{"formula": "cubic Ba2Sr6IrPd", "sg": "Fm-3m", "xc": "r2SCAN", "mean Bader effective charge QB of Ba [e]": 0.26, "mean Bader effective charge QB of Sr [e]": 0.95, "mean Bader effective charge QB of Ir [e]": -3.30, "mean Bader effective charge QB of Pd [e]": -2.51}
{"formula": "orthorhombic SrPd3Ga5", "sg": "Cmcm", "xc": "r2SCAN", "Sr 4d contribution to N(EF) in states per eV per Sr atom": 0.32, "Pd 4d contribution to N(EF) in states per eV per Pd atom": 0.19, "Ga 4s contribution to N(EF) in states per eV per Ga atom": 0.061, "Ga 4p contribution to N(EF) in states per eV per Ga atom": 0.32}